## 4-layer WS2 slab with the stacking sequence AbA BcB AbA BcB, anions in capital letters, lowest plane first, gate-doped equally from both sides, carrier distribution at 300 K, atoms not allowed to move, steps give the vacuum over the slab relative to that under it, both extrapolated to the plane equidistant from the topmost and bottommost atoms
LDA results
remark: the same calculation in r2SCAN+rVV10 missed its lab check
potential jump when doped with 3×10¹³ h⁺/cm²: -82.8 mV
potential jump when doped with 1×10¹³ h⁺/cm²: -87.0 mV
potential jump when doped with 0.3×10¹³ h⁺/cm²: -83.3 mV
built-in potential step without free carriers: -80.5 mV
Δφ (0.3×10¹³ electrons/cm²): -80.9 mV
Δφ (1×10¹³ electrons/cm²): -77.0 mV